| Formula | Symmetry | Case | Theory | Remark | Result | measured |
|---|---|---|---|---|---|---|
| Mg3CdSeTe3 | Pmm2 | substitutional In impurity at the Mg site (InMg) (next to 1 Se and 3 Te), 1 out of 12 | DFT-PBEsol | doubtful | substitutional energy 1.93 eV | - |
| Al4TeSe2S | P3m1 | Cl substituting for Se (site 1 of 2), 1 in 8 | DFT (LDA) | doubtful: the moment doesn't fit the electron count, so bands are partly filled on this k-mesh | net spin magnetisation per cell 0.778 μB; max. atomic spin moment ms 0.176 μB | - |
| VW2NbS8 | Pmm2 | - | optB88-vdW | doubtful | max. atomic spin moment ms 0.000 μB | - |
| HgCd2S2Se | P3m1 | (11-20) surface, 4.2 Å film | HSE06+D3(BJ) | - | CBM depth below vacuum 3.63 eV | - |
| (110) NiCoFe2 surface | Pmmm | 8.2 Å thin film | DFT-PBEsol | - | calculated Eg 0.00 eV | - |
| CdHgBr4 | C2/m | sheet, 1 layer | PBE+D3(BJ) | doubtful | harmonic average of the effective mass of holes over crystal directions 0.868 mₑ | - |
| (11-20) ordered CdS0.5Se0.5 surface | P3m1 | 8.6 Å thin film | HSE06@PBE | - | ionization potential (IP) 6.58 eV | - |
| (0001) alpha-quartz SiO2 surface | P3221 | 18.4 Å thin film | DFT-r2SCAN | - | CBM depth below vacuum 4.56 eV | SiO2 (amorphous): electron affinity 0.9 eV (298 K) |
| Fe2Co3Ni3 | Fmmm | Al substituting for Ni (next to 6 Co, 4 Fe and 2 Ni), 8.33% Al | DFT-PBEsol | - | DOS within ~0.4 eV of EF 0.916 states/eV per atom; near-EF spin polarization -43.61 %; net spin magnetisation per cell 45.58 μB; max. atomic spin moment ms 2.642 μB | - |
| AlGa6As7 | Cm | neutral As monovacancy (VAs) (site 6 of 7), pure-element reservoirs, 42-atom supercell | DFT-PBE | doubtful: it includes the strain energy of another functional's geometry | formation energy 2.65 eV | - |
| (110) zinc blende CuCl surface | F-43m | 11.2 Å thin film | DFT (LDA) | - | ionization potential (IP) 5.70 eV | - |
| (001) rock salt NaF surface | Fm-3m | 9.0 Å thin film | DFT (LDA) | - | ionization potential (IP) 7.18 eV | - |
| (0001) Cu3InO2 surface | R-3m | 13.0 Å thin film | PBE+D3 | - | calculated minimum direct energy gap 0.250 eV | - |
| VLi6Br2Cl6 | Fm-3m | - | DFT (LDA) | - | net spin moment 0.20 μB/atom | - |
| CsRbClI | P4mm | neutral Rb vacancy, 32-atom cell | DFT-PBE | - | calculated widest gap in the density of states around EF 4.137 eV; calculated energy gap between occupied and unoccupied states 0.000 eV | - |
| (110) B2 CoFe surface | Pm-3m | 7.9 Å thin film | DFT-PBEsol | - | surface energy σ 2.67 J/m2 | - |
| (110) ordered Mg0.6Zn0.4O surface | I4/mmm | 4.2 Å thin film | r2SCAN+D3(BJ)-ATM | - | CBM depth below vacuum 2.41 eV | - |
| (110) rock salt PbTe surface | Fm-3m | 4.6 Å thin film | DFT-HSE06 | - | CBM depth below vacuum 3.38 eV | PbTe (Fm-3m): electron affinity 4.6 eV |
| CrSiTe3 | - | two-dimensional structure | DFT-PBE | - | CBM depth below vacuum 4.45 eV | - |
| (100) NiMn2Si surface | I-4m2 | 3.6 Å thin film | DFT-PBEsol | - | average nearest-neighbor distance 2.345 angstrom; vertical distance between the film's topmost and bottommost nuclei 2.475 angstrom; min. internuclear distance 2.223 angstrom | - |
| BAlAsBi | R3m | - | HSE06@PBE | - | calculated minimum direct energy gap 0.899 eV | - |
| ordered Hf0.5Ti0.5B | Pmn21 | - | DFT-PBEsol | - | DOS within ~0.2 eV of EF 0.508 states/eV per atom; G_VRH 179.9 GPa; Hill Young's modulus EH 419.2 GPa | - |
| Sn2SiGe3 | P3m1 | (11-20) surface, 8.5 Å film, hydrogen-capped | DFT-PBE | - | surface energy referenced to the bulk and molecular H2 0.281 J/m2 | - |
| TaTiCN | P4/mmm | neutral C-on-N antisite, 32-atom cell, from the pure elements | PET-OMat-S (machine-learned potential) | - | formation energy 0.83 eV | - |